Calculated properties

compound, space group, case, functional, remark, result
"bare Al(110) following oxygen adsorption, 4.4 × 10¹⁴ cm⁻² O added", -, 0.90 nm² cell, RPBE//r²SCAN+rVV10, "a rebuilt layer, which a real surface needn't reach; r2SCAN+rVV10 missed its lab check on level shifts", "WF 4.03 eV; work-function difference, modified minus unmodified surface 0.00 eV"
Al5W, "P6322, hexagonal", "(10-11)-oriented surface, outer planes as cut: W/Al/Al/Al at depths of 0.0/0.3/0.6/1.0 Å", r²SCAN+rVV10//rev-vdW-DF2, not checked against measurements, surface formation energy (at mid-range chemical potentials) 2.61 J/m^2
Cl⁺ fragment ion production via e⁻ + TiCl(NH2) → Ti(NH2) + Cl⁺ + 2e⁻ in the gas phase, -, -, PBE0-D3(BJ)//ωB97X-D3(BJ), not checked against measurements, thermochemical threshold Eth(0 K) 17.97 eV
low-density a-InGaZnO4 (ρ = 4.75 g/cm³), -, "O atom (bonded to 2 Ga and 1 Zn; 3.44 Å from the defect) at interstitial H (charge -1; as H on metal; nearest metals In at 1.7 Å, Zn at 3.2 Å, Ga at 3.4 Å, Ga at 3.7 Å and Zn at 3.8 Å)", DFT-r2SCAN, such values missed their lab check; a learned potential made the glass; usually not the lowest form at this charge, C_Q(¹⁷O) 4.48 MHz; EFG asymmetry parameter η 0.29
vacuum-separated HfO2 (001) slab containing 6 cation planes and constructed from the non-centrosymmetric orthorhombic structure (space group Pca2_1), -, "polar axis c, with 2 × (F⁻ added on the positive face and O replaced by F on the negative face) per 26 Å² cell, faces named by its polarization as cut", r²SCAN+rVV10, "not checked against measurements; the film left that phase as it relaxed, and what it became depends on the search", mean M–(μ_2-F) bond distance on the face with negative bound charge 2.13 Å; Bader charge averaged over F atoms bound to 2 cations on the face with negative polarization charge -0.75 e; mean M–(μ_2-O) bond distance on the face with negative bound charge 1.96 Å; Bader charge averaged over O atoms bound to 2 cations on the face with negative polarization charge -1.23 e; mean M–(μ_3-O) bond distance on the face with negative bound charge 2.09 Å; Bader charge averaged over O atoms bound to 3 cations on the face with negative polarization charge -1.30 e
amorphous SiO2 with 4.1 F per nm², -, "ligand transfer F* + Al(CH3)3 → CH3* + AlF(CH3)2, which hands CH3 to a top Si atom (originally bonded to 3 O and 1 F), 1.45 nm² cell", HSE06-D3(BJ)//r²SCAN+rVV10, not checked against measurements; one patch of a glass that a learned potential made, "initial-state adsorption energy E_ads (negative values indicate binding) -0.67 eV; E_rxn, isolated reactants to isolated products -0.72 eV; reaction energy to the adsorbed products, referenced to the separated reactants, excluding desorption -1.41 eV; desorption energy (E_des) of the gas-phase product 0.69 eV"
cyclo[CH(SiI)CHCHCHCH]* → cyclo[CH(Si)CHCHCHCH]* + I* on C54-type TiSi2(111) with Si termination, -, -, optB88-vdW//rev-vdW-DF2, "the same calculation in rev-vdW-DF2 missed its lab check; no saddle, as the path falls straight to the products", Ea along the proposed path (from the adsorbed reactant) 0.33 eV
gas-phase dissociation SbH2(OMe)⁻ → SbH2⁻ + OCH3, -, -, ωB97M-V//ωB97X-D3(BJ), not checked against measurements, fragmentation energy at 0 K 1.36 eV
bare W(110) surface, -, "(3-aminopropyl)triethoxysilane adsorbed, 1.13 nm² cell", transition-state theory on rev-vdW-DF2//r²SCAN+rVV10, this method missed its lab check on desorption, Arrhenius activation energy of molecular desorption at 250 °C 2.43 eV; log10 of the first-order rate constant for molecular desorption in s⁻¹ at 150 °C -7.8; log10 of the first-order rate constant for molecular desorption in s⁻¹ at 250 °C -2.2; log10 of the first-order rate constant for molecular desorption in s⁻¹ at 350 °C 1.5; log10 of the first-order rate constant for molecular desorption in s⁻¹ at 450 °C 4.2
bare Mo(110) surface, -, "bis(tert-butylimido)bis(dimethylamido)molybdenum adsorbed on a full inhibitor layer of 3-hexyne (bound by hexyne → C6H9* + ½ H2; 3.3 per nm²), less one molecule per cell,, 1.54 nm² cell", optB88-vdW//r²SCAN+rVV10, not checked against measurements, molecular ΔE_ads (negative for binding) -1.17 eV
titanium aluminide, "P4/mmm, tetragonal", "free-standing 0.23 nm thick (111) film, indices of the four-atom cell, 1 atomic layer, 300 K, current along [1-10]", RPBE on rescaled r²SCAN geometries, not checked against measurements, G_ball/W (ΔEF = -0.2 eV) 3.57 G₀/nm; G_ball/W (ΔEF = -0.1 eV) 3.78 G₀/nm; G_ball/W (ΔEF = +0.1 eV) 4.42 G₀/nm; G_ball/W (ΔEF = +0.2 eV) 4.92 G₀/nm
second transition state in the aqueous cleavage of the Si-N bond of Si(NHSiH3)(OH)2-NHSiH3 (a cluster model of silicon nitride) by HF with H3O⁺, -, "3 further explicit waters, etchant at 1 mol/L, its parts already together, associative path; at this point: H transfer", ωB97M-V/SMD//B3LYP-D4, -, WBI of the Si–N bond to the leaving group 0.61; IAO atomic charge at the Si centre 1.87 e; IAO charge on the leaving N -1.08 e
reactant complex of the gas-phase oxidative addition CuCp + Si2H6 → Cu(SiH3)2Cp, -, singlet, ωB97X-D3(BJ), -, "S_rel (298 K, 1 bar, separated reactants as zero) -139.0 J/(mol K); d(Cu–H) of the additional bond between the reactants 1.56 Å; Mayer bond order (MBO) of the additional Cu–H bond linking the reactants 0.43; Hirshfeld charge of the first reactant fragment 0.04 e"
MnP-type RhSi(011) slab in which one Rh atom 0.5 Å below the Si-terminated surface is replaced by C, -, "axes b < a < c, C relaxes off the site", r²SCAN+rVV10 on rescaled rev-vdW-DF2 geometries, the same calculation in rev-vdW-DF2 missed its lab check on pure metals, formation energy of substitutional C at the Rh site with respect to CH4(g) − 2 H2(g) and Rh(s) 5.09 eV
polar orthorhombic (Pca21) Hf0.5Zr0.5O2 with In on 12.5% of the cation sites and Nb on 12.5% of the cation sites, -, "stress-free, one quasi-random Hf12Zr12In4Nb4O64 cell, single domain, axis 1 the long one and 3 along the polarization as counted from fluorite", DFT-PBEsol, not checked against measurements, second-order elastic constant C11 310 GPa; second-order elastic constant C22 361 GPa; second-order elastic constant C33 351 GPa; second-order elastic constant C23 122 GPa; second-order elastic constant C13 90 GPa; second-order elastic constant C12 124 GPa
"GaN with dual cation substitution by Ca (4.17%) and Zr (4.17%) in the layered-hexagonal (h-BN-type) phase, layers held planar", -, "stress-free, one quasi-random Ga44Ca2Zr2N48 cell", DFT-PBEsol, not checked against measurements, unit-cell dimension a 3.358 Å; unit-cell parameter c 4.695 Å